VSeTe [C2/m] / DFT (PBEsol) / ⟨d⟩ from the V site to its 6 NNs 2.565 angstrom
VMoS4 [Pm] / r2SCAN+D3(BJ) / ⟨d⟩ from the V site to its 6 NNs 2.345 angstrom
ZrV2TaN4 [P2/m] / r2SCAN meta-GGA / ⟨d⟩ from the V site to its 6 NNs 2.166 angstrom
V2S3Se [Pm] / r2SCAN+rVV10 / ⟨d⟩ from the V site to its 6 NNs 2.394 angstrom
NaLi2V3O6 [Cm] / r2SCAN meta-GGA / ⟨d⟩ from the V site to its 6 NNs 1.995 angstrom
zirconium titanium vanadium sulfide ZrTiVS₆ [Cm] / r2SCAN+D3(BJ) / ⟨d⟩ from the V site to its 6 NNs 2.393 angstrom